Simulation summary

Calculations on 15R-zinc sulfide (R3m) (+0.8% equibiaxial strain in (0001)) with AM05+U yield an elastic strain energy of 1.102 meV per atom and a half-trace of the in-plane stress tensor (compression negative) of 1.232 GPa.

With r²SCAN, we obtain for B2NP (P-4m2) (uniaxial strain ε = +2% along [001]) an elastic strain energy of 5.020 meV per atom and a uniaxial stress σ (positive in tension) of 9.556 GPa.

With SevenNet-0 (machine-learned potential), we obtain for ordered Ga0.75Al0.25P (P-4m2) (-1.5% equibiaxial strain in (001)) an elastic strain energy of 2.710 meV per atom and a half-trace of the in-plane stress tensor (compression negative) of -1.395 GPa.

Calculations on MgCdPbZnSe4 (I-4) (-1% uniaxial strain along [110]) with PET-OMAD-S (machine-learned potential) yield an elastic strain energy of 0.075 meV per atom and a uniaxial stress σ (positive in tension) of -0.113 GPa.

Calculations on In4SeS3 (Cm) (+1% biaxial strain in the (100) plane) with PET-OMAD-S+D3(BJ) (machine-learned potential) yield an elastic strain energy of 1.442 meV per atom and a half-trace of the in-plane stress tensor (compression negative) of 0.890 GPa.

With r²SCAN, we obtain for BaCa2SeO6 (R-3) (-2% biaxial strain in the (0001) plane) an elastic strain energy of 9.081 meV per atom and a half-trace of the in-plane stress tensor (compression negative) of -5.251 GPa.

With rVV10, we obtain for clausthalite (lead selenide) (sheared by +2.25% between the [110] and [001] axes) an elastic strain energy of 0.810 meV per atom and a shear stress τ of 0.374 GPa.

With r²SCAN, we obtain for CsCuC2 (P42/mmc) (uniaxial strain ε = -0.75% along [110]) an elastic strain energy of 0.023 meV per atom and a uniaxial stress σ (positive in tension) of -0.037 GPa.

Calculations on stannite copper cadmium germanium selenide (I-42m) (+1.6% strain along [100], no Poisson relaxation) with r²SCAN yield an elastic strain energy of 1.572 meV per atom and a uniaxial stress σ (positive in tension) of 1.354 GPa.

With SevenNet-l3i5 (machine-learned potential), we obtain for VNi (P21/m) (uniaxial strain ε = -1.6% along [010]) an elastic strain energy of 1.779 meV per atom and a uniaxial stress σ (positive in tension) of -3.034 GPa.

With PET-OMat-S (machine-learned potential), we obtain for ScZrRuCo (P4mm) (-2.4% equibiaxial strain in (100)) an elastic strain energy of 17.12 meV per atom and a half-trace of the in-plane stress tensor (compression negative) of -7.123 GPa.

With PET-OMat-S (machine-learned potential), we obtain for Pb3Ge5 (Amm2) (+0.75% equibiaxial strain in (010)) (remark: doubtful: it relaxed to a cell whose proportions differ from the given one's by over 8%) an elastic strain energy of 0.434 meV per atom and a half-trace of the in-plane stress tensor (compression negative) of 0.289 GPa.

With BEEF-vdW, we obtain for FrKI2 (R-3m) (+3% equibiaxial strain in (0001)) an elastic strain energy of 3.565 meV per atom and a half-trace of the in-plane stress tensor (compression negative) of 0.340 GPa.

With MACE-MPA-0 (machine-learned potential), we obtain for KNaTa2O6 (Fm-3m) (-4.5% biaxial strain in the (001) plane) an elastic strain energy of 83.89 meV per atom and a half-trace of the in-plane stress tensor (compression negative) of -26.02 GPa.

Calculations on Th2N2Se (P-3m1) (uniaxial strain ε = +1% along [1-100]) with LAK yield an elastic strain energy of 0.802 meV per atom and a uniaxial stress σ (positive in tension) of 1.391 GPa.

Calculations on ordered AlP0.6Sb0.4 (R3m) (-1.5% equibiaxial strain in (10-10)) with GGA-PBEsol yield an elastic strain energy of 4.620 meV per atom and a half-trace of the in-plane stress tensor (compression negative) of -2.000 GPa.

Calculations on SrMg2N2 (P-3m1) (uniaxial strain ε = -1.5% along [1-100]) with OFR2 yield an elastic strain energy of 1.815 meV per atom and a uniaxial stress σ (positive in tension) of -2.670 GPa.

Calculations on MgZn3S2Se2 (R3m) (-0.5% uniaxial strain along [0001]) with GGA-PBEsol yield an elastic strain energy of 0.170 meV per atom and a uniaxial stress σ (positive in tension) of -0.504 GPa.

With PET-OMat-S (machine-learned potential), we obtain for ordered Cd0.4Hg0.6S0.6Se0.4 (Imm2) (-1.2% equibiaxial strain in (001)) an elastic strain energy of 1.095 meV per atom and a half-trace of the in-plane stress tensor (compression negative) of -0.523 GPa.

With SOGGA, we obtain for AlB2N3 (I-4m2) (+1% (001) biaxial strain, out-of-plane dimension fixed) an elastic strain energy of 2.992 meV per atom and a half-trace of the in-plane stress tensor (compression negative) of 6.897 GPa.

Calculations on TlCdRhCl6 (P312) (+1% equibiaxial strain in (10-10)) with GGA-PBEsol yield an elastic strain energy of 0.489 meV per atom and a half-trace of the in-plane stress tensor (compression negative) of 0.283 GPa.

Calculations on ordered Ge0.5Si0.5C (R3m) (sheared by +3.6% between the [1-100] and [0001] axes) with GGA-PBEsol yield an elastic strain energy of 4.916 meV per atom and a shear stress τ of 3.715 GPa.

Calculations on tantalum pentoxide (Cmmm) (sheared by +2.4% between the [100] and [010] axes) with GGA-PBEsol yield an elastic strain energy of 0.347 meV per atom and a shear stress τ of 0.342 GPa.

Calculations on SrCa2Ga4 (Immm) (+1.2% biaxial strain in the (001) plane) with PET-OMAD-S (machine-learned potential) yield an elastic strain energy of 1.735 meV per atom and a half-trace of the in-plane stress tensor (compression negative) of 0.879 GPa.

Calculations on CaHgI2 (R-3m) (+3% equibiaxial strain in (11-20)) with PET-OMat-S (machine-learned potential) yield an elastic strain energy of 2.743 meV per atom and a half-trace of the in-plane stress tensor (compression negative) of 0.288 GPa.

With SevenNet-l3i5 (machine-learned potential), we obtain for Rb2AsOF5 (I4mm) (+0.5% equibiaxial strain in (110)) an elastic strain energy of 0.069 meV per atom and a half-trace of the in-plane stress tensor (compression negative) of 0.115 GPa.

With PET-OMat-S+D3(BJ) (machine-learned potential), we obtain for ilmenite magnesium titanate (+1% equibiaxial strain in (11-20)) an elastic strain energy of 1.865 meV per atom and a half-trace of the in-plane stress tensor (compression negative) of 2.859 GPa.

Calculations on alpha-cristobalite germanium dioxide (P41212) (uniaxial strain ε = +1.5% along [100]) with r²SCAN yield an elastic strain energy of 0.470 meV per atom and a uniaxial stress σ (positive in tension) of 0.680 GPa.

Calculations on Cu3AsS4 (P-43m) (-1% uniaxial strain along [110]) with PET-OMat-S (machine-learned potential) yield an elastic strain energy of 0.525 meV per atom and a uniaxial stress σ (positive in tension) of -0.845 GPa.

Calculations on ordered Sr0.5Ca0.5Sc2O4 (F-43m) (+2.25% (110) biaxial strain, out-of-plane dimension fixed) with GGA-PBEsol yield an elastic strain energy of 13.02 meV per atom and a half-trace of the in-plane stress tensor (compression negative) of 6.564 GPa.

Calculations on tin dioxide (Pbca) (+0.5% equibiaxial strain in (001)) with GGA-PBEsol yield an elastic strain energy of 0.635 meV per atom and a half-trace of the in-plane stress tensor (compression negative) of 1.817 GPa.

Calculations on rock-salt BaTe (Fm-3m) (+1.5% biaxial strain in the (110) plane) with GGA-PBEsol yield an elastic strain energy of 3.226 meV per atom and a half-trace of the in-plane stress tensor (compression negative) of 0.848 GPa.